| compound | space group | case | method | remark | result |
|---|---|---|---|---|---|
| monoclinic V$_{2}$MnSn$_{3}$Si$_{3}$ | C2, #5 | - | PET-OMat-S (machine-learned potential) | - | Hill-averaged shear modulus G$_{H}$ 49.56 GPa; polycrystalline Young's modulus (Hill) 130.1 GPa; largest normal-mode wavenumber at the simulation cell's Brillouin-zone center 337.8 cm⁻¹; Voigt-Reuss-Hill Poisson ratio ν$_{VRH}$ 0.313; longitudinal sound velocity v$_{l}$ (polycrystalline) 5.158 km/s; transverse wave speed c$_{T}$ in a polycrystalline solid 2.692 km/s |
| tetragonal ordered MgSe$_{0.25}$S$_{0.25}$Te$_{0.5}$ | I$\bar{4}$, #82 | - | HSE06 hybrid DFT | - | Debye temperature Θ$_{D}$ from the average sound velocity 239.8 K |
| RbNaTlBi | R3m | (11-20) surface, 5.3 Å film | r2SCAN meta-GGA | - | ionisation energy 2.4 eV |
| tetragonal PtPd$_{3}$ | I4/mmm, #139 | (100) surface plane, 3.9-Å-thick slab | HSE06 hybrid DFT | - | DOS near E$_{F}$ (about ±0.2 eV) 1.030 states/eV per atom |
| hexagonal LiF$_{2}$H | P6$_{3}$/mmc, #194 | point defect Vac$_\text{H}^{0}$, 32-atom cell, μ$_{i}$ = μ$_{i}$(pure element) | WC | doubtful: it includes the strain energy of another functional's geometry | defect formation energy 4.1 eV |
| monoclinic PtTe$_{5}$ | P2/m, #10 | - | DFT (PBEsol) | - | lowest zone-center optical phonon frequency (negative if imaginary) 55.36 cm⁻¹ |
| tetragonal Zr$_{8}$Au | I4/mmm, #139 | (100) surface plane, 19.1-Å-thick slab | r²SCAN+SOC | - | DOS near E$_{F}$ (about ±0.2 eV) 1.172 states/eV per atom |
| tetragonal Mg$_{2}$ZrPt$_{9}$ | P4/mmm, #123 | point defect Mg$_\text{Pt}^{0}$ (site 1 of 4), 24-atom cell, μ$_{i}$ = μ$_{i}$(pure element) | r²SCAN+SOC | doubtful: it includes the strain energy of another functional's geometry | defect formation energy 0.4 eV |
| orthorhombic BaMg$_{2}$Ga$_{6}$ | Immm, #71 | (100) surface plane, 8.6-Å-thick slab | HSE06 hybrid DFT | - | calculated VBM–CBM gap 0.0 eV |
| hexagonal K$_{6}$InTe$_{4}$Cl | P6$_{3}$mc, #186 | point defect Sb$_\text{Te}$ (4-fold site), 1 in every 8 substituted | PBEsol+SOC | - | total magnetic moment per cell 0.985 μ_B; largest on-site spin moment 0.247 μ_B; maximum on-site orbital magnetic moment (absolute value) 0.212 μ_B |
| tetragonal Ca$_{2}$BiF | P4/nmm, #129 | (100) surface plane, 11.6-Å-thick slab | DFT (PBEsol) | - | CBM depth below vacuum 2.4 eV |
| monoclinic ordered RbInSe$_{1.5}$S$_{0.5}$ | Pm, #6 | - | SevenNet-l3i5 (machine-learned potential) | - | transverse wave speed c$_{T}$ in a polycrystalline solid 1.732 km/s; Debye temperature Θ$_{D}$ from the average sound velocity 188.0 K |